First-principles data

* PtNiAl3 (P3m1), +3% biaxial strain in the (0001) plane, other dimensions held: DFT (PBE) avg. NN distance rNN 2.516 Å, minimum distance from Pt to its nearest neighbors 2.524 Å, first-shell Pt bond distance (max.) 2.913 Å
* monoclinic NiCoRu (C2/m), uniaxial strain ∥ [010]: +3%, transverse dimensions constant: DFT (r2SCAN) avg. NN distance rNN 2.479 Å, minimum distance from Ru to its nearest neighbors 2.563 Å, first-shell Ru bond distance (max.) 2.710 Å
* rocksalt CaSe (Fm-3m), shear strain of +3.38% between the [001] and [110] directions: DFT (PBEsol) avg. NN distance rNN 2.938 Å, minimum distance from Ca to its nearest neighbors 2.938 Å, first-shell Ca bond distance (max.) 2.938 Å
* rhombohedral InScN2 (R-3m), +2% equibiaxial strain in (0001), other strain components zero: DFT (PBEsol) avg. NN distance rNN 2.295 Å, minimum distance from N to its nearest neighbors 2.275 Å, first-shell N bond distance (max.) 2.352 Å
* tetragonal TaInSr2O6 (P4/mmm), cell parameters taken from Sr2InVO6: DFT (r2SCAN) avg. NN distance rNN 2.108 Å, average nearest-neighbor distance at the 6-coordinate Ta site 1.969 Å
* SnO, sheet, -0.5% uniaxial strain along a shortest lattice vector: DFT (r2SCAN) avg. NN distance rNN 2.223 Å, thickness d from the bottommost to the topmost atom 2.354 Å, minimum distance from Sn to its nearest neighbors 2.223 Å, first-shell Sn bond distance (max.) 2.228 Å, resulting in-plane strain in the transverse direction 0.518 %
* monoclinic WSnO5 (Pm), shear strain of +4.5% between the [001] and [010] directions: DFT (PBEsol) (remark: doubtful: the cells may differ in a second way, such as a distortion that only some of them made, so their differences needn't come from the stated change) avg. NN distance rNN 1.886 Å
* tetragonal Mn2PCl (P4mm), cell parameters taken from Mn2AsCl: rev-vdW-DF2 avg. NN distance rNN 2.367 Å, average nearest-neighbor distance at the 4-coordinate P site 2.346 Å
* MgZnGa4O8 (F-43m), on the lattice of MgZnIn4O8: DFT (PBEsol) avg. NN distance rNN 2.118 Å, average nearest-neighbor distance at the 6-coordinate Ga site 2.116 Å
* orthorhombic AlInPAs (Pmm2), shear strain of +4.5% between the [100] and [001] directions: DFT (PBEsol) avg. NN distance rNN 2.442 Å, minimum distance from As to its nearest neighbors 2.460 Å, first-shell As bond distance (max.) 2.621 Å
* ReSeS, isolated sheet: DFT (PBE) avg. NN distance rNN 2.453 Å, thickness d from the bottommost to the topmost atom 3.499 Å, lattice constant a 5.533 Å, average nearest-neighbor distance at the 6-coordinate Re site 2.485 Å
* orthorhombic SnTiPb2O6 (Amm2), shear strain of +1.2% between the [010] and [001] directions: DFT (PBEsol) (remark: doubtful: the cells may differ in a second way, such as a distortion that only some of them made, so their differences needn't come from the stated change) avg. NN distance rNN 2.046 Å, minimum distance from O to its nearest neighbors 1.797 Å, first-shell O bond distance (max.) 2.276 Å